{"compound": "Ru2NiPt3Al6", "space_group": "Cm", "method": "SCAN", "calculated band gap [eV]": 0.0}
{"compound": "AuAl", "space_group": "P21/m", "system": "(010) surface, 5.2 Å film", "method": "PET-OMat-S (machine-learned potential)", "surface energy [J/m^2]": 1.0}
{"compound": "MoN", "space_group": "P63/mmc", "method": "PBEsol", "N(E) within ~0.4 eV of EF [states/eV per atom]": 0.446}
{"compound": "VHfS4", "space_group": "P2/m", "system": "two-dimensional structure, 1 layer", "method": "PBE", "N(E) within ~0.2 eV of EF [states/eV per atom]": 0.408, "spin polarization near EF [%]": 92.53, "largest single-site spin moment (m_max) [μB]": 1.309}
{"compound": "Rb", "space_group": "Im-3m", "system": "K substituting for Rb, 1 in 32", "method": "PBEsol", "substitution energy E_sub [eV]": 0.0}
{"compound": "SnGeSiN4", "space_group": "Pm", "system": "neutral V(Sn) (site 1 of 2), 28-atom cell, from the pure elements", "method": "LAK", "remark": "doubtful: it includes the strain energy of another functional's geometry", "ΔEf [eV]": 7.5}
{"compound": "MnSe", "space_group": "P-3m1", "system": "neutral Se vacancy, 36-atom cell, Se-rich", "method": "PBEsol", "ΔEf [eV]": 3.1}
{"compound": "ScNbInC", "space_group": "P6_3mc", "system": "neutral V(Nb), 32-atom cell", "method": "r2SCAN", "N(E) within ~0.4 eV of EF [states/eV per atom]": 0.510}
{"compound": "ordered Ge0.5Si0.5O2 (010) surface", "space_group": "P2_1/c", "system": "8.7 Å film", "method": "r2SCAN", "valence band maximum below the vacuum level [eV]": 8.9}
{"compound": "ordered W0.6Mo0.4 (010) surface", "space_group": "Fmmm", "system": "6.7 Å film", "method": "LDA", "remark": "doubtful: it includes the strain energy of another functional's geometry", "surface energy [J/m^2]": 3.8}
{"compound": "Sc2AlN3", "space_group": "C2/c", "system": "(010) surface, 9.3 Å film", "method": "PBEsol", "valence band maximum below the vacuum level [eV]": 4.1}
{"compound": "Na2Ag3Cl5", "space_group": "C2/m", "method": "HSEsol", "calculated lowest direct bandgap [eV]": 3.232}
{"compound": "hcp Ag", "space_group": "P63/mmc", "system": "neutral Ag interstitial, 36-atom cell", "method": "LDA", "remark": "doubtful: the k-mesh, or the interpolation on it, may be too coarse", "N(E) within ~0.4 eV of EF [states/eV per atom]": 0.265}
{"compound": "CsZnBP2O8", "space_group": "P-1", "method": "MACE-MPA-0 (machine-learned potential)", "ΔEf [eV per atom]": -2.4}
{"compound": "ordered GaAs0.5Sb0.5 (11-20) surface", "space_group": "P3m1", "system": "8.3 Å film", "method": "PBEsol", "valence band maximum below the vacuum level [eV]": 5.0}
{"compound": "TaNbV2O10", "space_group": "P1", "method": "PBEsol0", "remark": "doubtful: it includes the strain energy of another functional's geometry", "mixing energy relative to NbVO5 and TaVO5 in the Cm structure [meV per atom]": 1.934}